First-principles data

gas-phase ligand exchange Rh(acac)(cod) + AlH(CH3)2 → RhH(cod) + Al(acac)(CH3)2, acac: acetylacetonate, cod: 1,5-cyclooctadiene by ωB97M-V//ωB97X-D3(BJ) (remark: not checked against measurements) => ΔHr(T = 298 K) -78.7 kJ mol⁻¹, free enthalpy of reaction ΔrG at 100 °C and 1 bar -82.7 kJ mol⁻¹, free enthalpy of reaction ΔrG at 200 °C and 1 bar -84.5 kJ mol⁻¹, free enthalpy of reaction ΔrG at 300 °C and 1 bar -86.4 kJ mol⁻¹, free enthalpy of reaction ΔrG at 400 °C and 1 bar -88.4 kJ mol⁻¹
fluorinated rutile SnO2(110) surface with F coverage of 9.3 nm⁻², reaction Sn(OCH3)3* + F* + Si(CH3)3(OCH3)(g) → Sn(OCH3)4* + SiF(CH3)3(g) at a top Sn atom (originally bonded to 5 O and 1 F), A = 1.29 nm² per surface cell by RPBE//r2SCAN+rVV10 (remark: not checked against measurements; a state may be metastable; sensitive to the slab's thickness) => reaction energy of the ligand's uptake 0.04 eV
amorphous oxide with a metal composition of In:Ga:Zn = 3:2:1, Zn atom (bonded to 4 O; 3.03 Å from the defect) at an O vacancy holding one H (charge -1; as H on metal; the missing O was bonded to 2 In, 1 Ga and 1 Zn; nearest metals Ga at 1.6 Å, In at 2.1 Å, In at 2.2 Å, Zn at 2.9 Å and Zn at 3.0 Å) by LAK on r2SCAN geometries (remark: such values missed their lab check; a learned potential made the glass; it may ionize in a larger cell; metals trap two of the electrons, and in HSE06 such forms are almost never as stable as charge +1) => QCC C_Q for Zn-67 30.5 MHz
rhombohedral (R3m) InGaZnO4 in which 1.56% of the O is replaced by Se ([Se] = 7.7×10²⁰ cm⁻³), Ga and Zn separated into different layers, periodic neutral dopants, 1Ga+3Zn neighbor site, undoped r2SCAN lattice parameters, site sym. 3m, w/o SOC by r2SCAN (remark: not checked against measurements; another form is close in energy, and other methods may prefer it; the valence band edge is ill-defined) => calculated VBM-referenced mean energy of the in-gap impurity band (IB) 0.33 eV, calculated bottom of the impurity band in the band gap, measured from the valence band maximum 0.18 eV, calculated energy above the VBM of the top of the impurity band in the bandgap 0.44 eV, fractional occupation of the impurity band in the band gap 100 %, degree of localisation on Se of the impurity band in the gap 32 %, combined contribution of the sites adjacent to the Se dopant to the in-gap defect band 17 %
amorphous In-Ga-Zn oxide (In:Ga:Zn = 5:1:6), O atom (bonded to 1 In, 1 Ga and 1 Zn; 2.98 Å from the defect) at an O vacancy (charge +2; the missing O was bonded to 2 In and 2 Zn; nearest metals Zn at 2.2 Å, In at 2.2 Å, Zn at 2.6 Å, In at 2.6 Å and Ga at 3.3 Å) by r2SCAN (remark: such values missed their lab check; a learned potential made the glass) => ¹⁷O quadrupole coupling constant (C_Q) 4.92 MHz, electric-field-gradient (EFG) asymmetry η 0.22
As vacancy near the As-terminated In0.5Ga0.5As(001)/Al2O3 interface, d = 1.1 Å into In0.5Ga0.5As, interface 1: upper As-term. In0.5Ga0.5As(001)/Al2O3 by HSE06 (remark: one site in one model; this method missed its lab check) => (+3/+1) charge transition level above the VBM of In0.5Ga0.5As 0.17 eV
monoclinic HfO2, C on the O site complexed with La on the Hf site (CO–LaHf), charge 0, spin 1/2, on the O site with 4 Hf at a mean 2.20 Å, about C1 symmetry, nucleus: O with 4 Hf at 2.12 to 2.35 Å, 2.6 Å from the atom with the most spin by HSE06 => isotropic hyperfine parameter a for ¹⁷O -12.7 MHz, ¹⁷O anisotropic HFCC A_aniso (A∥ = A_iso + 2A_aniso) -4.49 MHz, electric quadrupole interaction constant eQV_zz/h of O-17 -1.40 MHz, EFG asymmetry (Vxx − Vyy)/Vzz 0.31, N↑ − N↓ in the atom's Voronoi cell 0.028 electrons, atomic s spin population ρs (PAW sphere) 0.002 electrons
gas-phase formation of W(CH3O)2F4 and HF from W(CH3O)F5 and CH3OH by protonolysis by PBE0-D3(BJ)//ωB97X-D3(BJ) (remark: the same calculation in ωB97M-V missed its lab check on transition metals' reaction enthalpies) => ΔHr(T = 298 K) -8.2 kJ mol⁻¹